| compound | case | method | remark | result |
|---|---|---|---|---|
| F diffusion along the Σ9 (114)[1-10] symmetric tilt grain boundary in bcc Mo | - | RPBE | the same calculation in r2SCAN missed its lab check | energy of the substitutional F above the most stable state of F there 0.80 eV; energy of the interstitial F above the most stable state of F there 0.00 eV |
| F diffusion along the coincidence interface of Mo(110) with Si-terminated 3C-SiC(111) | matched at 6:5 surface cells, rotated by 19.5°, SiC strained by 2.3% and 0.2% | PBEsol | the same calculation in r2SCAN missed its lab check; an idealized interface | energy of the substitutional F above the most stable state of F there 0.08 eV; energy of the interstitial F above the most stable state of F there 0.00 eV |
| F diffusion along the Σ19 (116)[1-10] symmetric tilt grain boundary in bcc W | - | r2SCAN | this method missed its lab check | energy of the substitutional F above the most stable state of F there 0.75 eV; energy of the pair of substitutional F and a vacancy on W sites above the most stable state of F there 0.74 eV; energy of the interstitial F above the most stable state of F there 0.00 eV |
| F diffusion along the coincidence interface of Cu(111) with β-Si3N4(0001) | matched at 9:1 surface cells, rotated by 0°, Si3N4 strained by -0.3% and -0.3% | r2SCAN | this method missed its lab check; an idealized interface | energy of the substitutional F above the most stable state of F there 0.00 eV; energy of the pair of substitutional F and a vacancy on Cu sites above the most stable state of F there 0.03 eV; energy of the interstitial F above the most stable state of F there 0.14 eV |
| diffusion of fluorine in bulk rhodium | - | r2SCAN+rVV10 | the same calculation in r2SCAN missed its lab check | energy of the substitutional F above the most stable state of F there 0.00 eV; energy of the pair of substitutional F and a vacancy on Rh sites above the most stable state of F there 0.87 eV; energy of the interstitial F above the most stable state of F there 1.47 eV |